{"compound": "rhombohedral CrTi4N5", "space_group": "R-3m", "method": "PBEsol", "elastic constant C13 [GPa]": 186.1, "elastic constant C33 [GPa]": 478.8, "elastic constant C44 [GPa]": 220.3, "largest spin moment on one atom [μB]": 1.894, "Poisson's ratio (Hill average)": 0.232}
{"compound": "orthorhombic MoMg3N3", "space_group": "Cmcm", "method": "HSE06", "density of states within about 0.4 eV of the Fermi level [states/eV per atom]": 0.078}
{"compound": "tetragonal NiTi2B2", "space_group": "P4/mbm", "system": "Fe_Ni center, 1 in every 8 substituted", "method": "BEEF-vdW", "remark": "doubtful: it includes the strain energy of another functional's geometry", "substitution energy [eV]": -0.29}
{"compound": "(0 1 0) monoclinic Sn2CaRb2Se4 surface", "space_group": "C2/m", "system": "4.2 Å thick layer", "method": "BLYP", "remark": "doubtful: it includes the strain energy of another functional's geometry", "surface energy [J/m2]": 0.13}
{"compound": "orthorhombic Cu4AgTi3", "space_group": "Pmm2", "system": "Ni_Ag center, 1 in every 4 substituted", "method": "SG4", "density of states within about 0.4 eV of the Fermi level [states/eV per atom]": 0.838}
{"compound": "BaCaCdAsBi", "space_group": "Cmc21", "method": "PBEsol", "remark": "doubtful: the gap is so narrow that the bands may be inverted", "mean electron mass [m_e]": 0.28}
{"compound": "Cr2Pd2C", "space_group": "R-3m", "system": "(10-11) surface, 9.6 Å film", "method": "HSEsol", "computed band gap [eV]": 0.00}
{"compound": "Y3MoC3", "space_group": "Cmcm", "method": "HSE06", "energy of formation [eV/atom]": -0.43}